{"formula": "Pb3Hg3SeS5", "sg": "Cm", "xc": "r²SCAN", "m_e* [m0]": 0.34}
{"formula": "Pd2CuAl3", "sg": "#164", "xc": "PBEsol", "formation energy per atom [eV/atom]": -0.7}
{"formula": "Hf5CuSb3", "sg": "#193", "case": "Bi substituting for Sb, 1 in 12", "xc": "HSE06", "density of states N(E) averaged over approximately E_F ± 0.4 eV [states/eV per atom]": 0.428}
{"formula": "Li2MnBr5", "sg": "Cm", "case": "Sn substituting for Mn, 1 in 4", "xc": "mBEEF", "remark": "doubtful: the moment doesn't fit the electron count, so bands are partly filled on this k-mesh", "total magnetization of the cell [Bohr magnetons]": 4.33, "largest on-site spin moment [Bohr magnetons]": 4.163}
{"formula": "ScAgTe2O8", "sg": "#65", "case": "(010) surface plane, 3.6 Å film", "xc": "PBEsol", "γ_surf [J/m^2]": 0.4}
{"formula": "KGeTe3", "sg": "#2", "xc": "N12", "remark": "doubtful: it includes the strain energy of another functional's geometry", "formation energy per atom [eV/atom]": -0.4}
{"formula": "Te2Se", "sg": "#160", "case": "isolated sheet, 2 layers", "xc": "r2SCAN+D3(BJ)", "remark": "doubtful", "electron affinity (EA) [eV]": 5.3}
{"formula": "LaPd6Te2", "sg": "#107", "case": "(100) surface plane, 6.2 Å film", "xc": "HSE06", "remark": "doubtful: it includes the strain energy of another functional's geometry", "γ_surf [J/m^2]": 0.9}